{"compound": "yttrium scandium aluminum garnet", "space_group": "Ia-3d", "method": "r2SCAN", "enthalpy of formation [eV/atom]": -3.71}